formula, method, remark, thermochemical threshold Eth(0 K) [eV]
electron-induced heterolytic cleavage ZnClBr → ZnCl⁺ + Br⁻ in the gas phase, r2SCAN-D4//ωB97X-D3(BJ), not checked against measurements, 9.66
the gas-phase ion-pair formation e⁻ + Al(CH2Ph)Cl2 → Al(CH2Ph)Cl⁺ (rearranged) + Cl⁻ + e⁻, B2GP-PLYP-D3(BJ)//ωB97X-D3(BJ), not checked against measurements, 7.93